## a-Ga-Zn-O (cation ratio Ga:Zn = 1:5), Zn atom (bonded to 4 O; 3.96 Å from the defect) at an O vacancy holding one H (charge +1; as H on metal; the missing O was bonded to 1 Ga and 2 Zn; nearest metals Zn at 1.7 Å, Zn at 1.9 Å, Ga at 2.4 Å, Zn at 2.8 Å and Zn at 2.8 Å)
r²SCAN results
remark: such values missed their lab check; a learned potential made the glass
⁶⁷Zn quadrupolar coupling constant C_Q: 24.0 MHz
electric-field-gradient (EFG) asymmetry η: 0.51

## amorphous In-Ga-Zn-O (In:Ga:Zn = 3:1:1), Zn atom (bonded to 5 O; 3.29 Å from the defect) at an O vacancy with one H 2.2 Å away (charge -1; as H on metal; the missing O was bonded to 2 In and 1 Zn; the metals nearest to the vacant site are In at 1.6 Å, Zn at 1.7 Å, In at 2.4 Å, Ga at 3.3 Å and In at 3.5 Å)
LAK on r²SCAN geometries results
remark: such values missed their lab check; a learned potential made the glass; it may ionize in a larger cell; metals trap two of the electrons, and in HSE06 such forms are almost never as stable as charge +1
⁶⁷Zn quadrupolar coupling constant C_Q: 19.1 MHz

## a-In-Zn-O (cation ratio In:Zn = 1:3), Zn atom (bonded to 4 O at 2.01 to 2.06 Å), defect-free quenched configuration #5
LAK on r²SCAN geometries results
remark: such values missed their lab check; a learned potential made the glass
⁶⁷Zn quadrupolar coupling constant C_Q: 17.6 MHz

## amorphous In-Ga-Zn-O (In:Ga:Zn = 2:1:3), Zn atom (bonded to 3 O; to 4 O without the defect; 2.57 Å from the defect) at interstitial H (charge -1; as a hydroxyl; nearest metals Zn at 2.3 Å, Zn at 2.3 Å, Zn at 2.5 Å, Zn at 2.6 Å and Zn at 2.8 Å)
r²SCAN results
remark: such values missed their lab check; a learned potential made the glass; metals trap two of the electrons, and in HSE06 such forms are almost never as stable as charge +1; includes a lasting rearrangement of the glass
⁶⁷Zn quadrupolar coupling constant C_Q: 14.8 MHz
electric-field-gradient (EFG) asymmetry η: 0.73